Task: estimate the GGA-PBEsol result for Cu2Sn2Te3 (space group P21/c) (at 1 GPa).
Answer: D(E) averaged from about 0.4 eV below to about 0.4 eV above EF 0.307 states/eV per atom

Q: What does r²SCAN-L give for HgBe7S6Se2 (space group P3m1)?
A: The me* is 1.03 m_e.

Q: What does MACE-MPA-0 (machine-learned potential) give for chalcopyrite MgGeAs2?
A: The V/N is 25.6 Å^3/atom.

Q: What does WC give for Na2SnI4 (space group Cmmm)?
A: The lowest zone-centre optic mode frequency (negative when imaginary) is 33.87 1/cm.

Task: estimate the rVV10 result for CdPI (space group Cmcm).
Answer: V/N 31.7 Å^3/atom

Q: What does GGA-PBEsol give for Y4Hf3 (space group I4/mmm)?
A: The crystal density is 8.059 g/cm^3, the mean nearest-neighbour distance is 3.217 Å, the a is 3.283 Å, the unit cell dimension c is 34.07 Å and the mean distance between the hafnium site and the 12 closest atoms is 3.242 Å.

Q: What does HSE give for NbV4Rh (space group F-43m) (-1.5% axial strain in the [001] direction)?
A: The V/N is 14.0 Å^3/atom.

Task: estimate the GGA-PBEsol result for MgCoO2 (space group P4/mmm) (remark: not the ground state).
Answer: D(E) averaged from about 0.4 eV below to about 0.4 eV above EF 0.794 states/eV per atom, near-EF spin polarization -61.89 % and largest single-site spin moment (m_max) 2.061 μB

Q: What does r²SCAN give for CaMoMnP2 (space group I-4m2) (remark: doubtful: it relaxed to a cell whose proportions differ from the given one's by over 8%)?
A: The ΔEf is -0.79 eV per atom.

Q: What does GGA-PBEsol give for La2AgAuGa4 (space group Amm2)?
A: The D(E) averaged from about 0.2 eV below to about 0.2 eV above EF is 0.361 states/eV per atom, the Hill shear modulus is 45.40 GPa, the aggregate Young's modulus Y (VRH) is 115.6 GPa, the Poisson's ratio from the Hill-averaged bulk and shear moduli is 0.273, the longitudinal wave speed cL in a polycrystal is 4.074 km s⁻¹ and the isotropic aggregate VS is 2.277 km s⁻¹.

Q: What does PBEsol+DMFT give for PdNi2In (space group I-4m2)?
A: The largest paramagnetic-state d-shell local moment at long times is 0.367 μB, the largest instantaneous d-electron local moment is 1.019 μB and the quasiparticle mass enhancement is 2.137.

Q: What does MACE-MPA-0 (machine-learned potential) give for Na2Nb2Se3O (space group P3m1)?
A: The ΔEf is -1.12 eV per atom.

Q: What does rev-vdW-DF2 give for CdSb2S4 (space group R-3m)?
A: The V/N is 23.2 Å^3/atom.

Task: estimate the GGA-PBEsol result for CsNa2NbO4 (space group I-42m) (remark: without LO-TO splitting).
Answer: highest optical phonon frequency at Γ 799 1/cm

Q: What does HSE give for Al2PSb (space group P3m1)?
A: The calculated band-gap energy is 0.94 eV.

Q: What does vdW-DF2 give for Y3AsO6 (space group R-3) (remark: doubtful)?
A: The me* is 5.01 m_e.

Task: estimate the GGA-PBEsol result for Cs2IrF5 (space group P4/mmm).
Answer: ΔEf -2.09 eV per atom

Task: estimate the PET-OMat-S (machine-learned potential) result for MgLi3 (space group Pm-3m) (on the lattice of MgGa3) (remark: without LO-TO splitting).
Answer: highest optical phonon frequency at Γ 366 1/cm

Q: What does LDA give for Mg2CdZnSe4 (space group I-42m)?
A: The hole eff. mass (directional harmonic avg.) is 0.329 m_e.

Q: What does r²SCAN+rVV10 give for HfCrN (space group P4/nmm) (+2% uniaxial strain along [001])?
A: The V/N is 11.9 Å^3/atom.

Q: What does DD-RSH-CAM give for C12H10Br2CdN2O4 (space group P-1) (fixed C12H10Cl2CdN2O4 cell)?
A: The calculated band-gap energy is 5.07 eV.

Q: What does OFR2 give for U2Co3Si (space group P63/mmc)?
A: The calculated band-gap energy is 0.00 eV.

Task: estimate the rev-vdW-DF2 result for NiAl5 (space group P-3m1).
Answer: V/N 15.1 Å^3/atom

Q: What does LDA give for Sr2RuS4 (space group I4/mmm)?
A: The ΔEf is -1.49 eV per atom.

Q: What does r²SCAN give for a sheet of Ga2Te3 (on the lattice of Sb2Te3)?
A: The mean nearest-neighbour distance is 2.622 Å, the vertical height h between the lowest and highest atoms is 4.671 Å and the average distance from the Ga site to the atoms in its nearest-neighbour shell is 2.893 Å.

Q: What does SevenNet-0 (machine-learned potential) give for WNbRu4Co2 (space group Pmm2) (remark: without LO-TO splitting)?
A: The highest optical phonon frequency at Γ is 198 1/cm.

Q: What does GGA-PBEsol give for zircon-type GdVO4 (-2.4% axial strain in the [001] direction)?
A: The net magnetic moment μ is 1.17 μB/atom.

Task: estimate the GGA-PBEsol result for Ba3Mn2O5 (space group Immm).
Answer: ΔEf -2.22 eV per atom

Q: What does r²SCAN give for Mg3HfTi2Ag6 (space group Cmmm)?
A: The crystal density is 7.652 g/cm^3, the mean nearest-neighbour distance is 2.860 Å, the a is 4.372 Å, the lattice parameter b is 13.10 Å, the unit cell dimension c is 7.534 Å and the average distance from the Ag site to the atoms in its nearest-neighbour shell is 3.030 Å.

Task: estimate the GGA-PBEsol result for Na4UO5 (space group I4/m) (uniaxial ε_[001] = +2.25%, ε⊥ = 0).
Answer: static dielectric constant 12.6

Q: What does r²SCAN+D3(BJ) give for GeBiSe3 (space group R-3)?
A: The ΔEf is -0.38 eV per atom.

Q: What does r²SCAN give for Pb3STeSe (space group C2/m) (-1.2% biaxial strain in the (100) plane)?
A: The V/N is 29.9 Å^3/atom.